Computed values

optPBE-vdW run on Mn₂Ga₂Sn(0001) surface (#164), 5.0 Å film finished: work function = 4.63 eV
vdW-DF3-opt2 run on HfZrZn₄, film, in (100) orientation,, about 8 Å thick ({11-20} on the underlying hexagonal axes), with Hg for the outermost Zn finished: work function = 5.08 eV
r²SCAN run on NbVSb₄(010) surface (#8), 5.4 Å film finished: work function = 4.40 eV
HSE03 run on CoCu4, (0001) film, about 10 Å thick ({111} on the underlying cubic axes), with Ru for the outermost Cu (remark: doubtful) finished: work function = 5.62 eV
HSE06 run on Y5RuCu4, (110) film, about 7 Å thick, with Ag for the outermost Cu finished: work function = 3.53 eV
SOGGA run on YRu₂GeSi, film, in (100) orientation,, about 8 Å thick, with Co for the outermost Ru finished: work function = 4.16 eV
HSE06 run on TaMo₆(112̄0) surface (#148), 5.9 Å film finished: work function = 4.23 eV
r²SCAN+rVV10 run on SrZn₂Sn₂(100) surface (#11), 4.7 Å film finished: work function = 3.84 eV